* LuAgSn (P-62m): hybrid DFT (HSE06) density of electronic states g(E) within roughly 0.4 eV on either side of the Fermi level 0.123 states/eV per atom
* rhombohedral MgSn$_{2}$ (R32, No. 155): DFT-LDA (remark: doubtful) density of electronic states g(E) within roughly 0.4 eV on either side of the Fermi level 0.416 states/eV per atom
* NbRhCo2 (P4/mmm), Fe substituting for Rh, 1 in 8: DFT (PBEsol) (remark: doubtful: the cells may differ in a second way, such as a distortion that only some of them made, so their differences needn't come from the stated change) density of electronic states g(E) within roughly 0.4 eV on either side of the Fermi level 0.953 states/eV per atom
* rhombohedral Au$_{3}$AgSn$_{3}$ (R$\bar{3}$, No. 148), Ag-site Cd, 1-in-4 replacement: DFT (PBEsol) density of electronic states g(E) within roughly 0.4 eV on either side of the Fermi level 0.358 states/eV per atom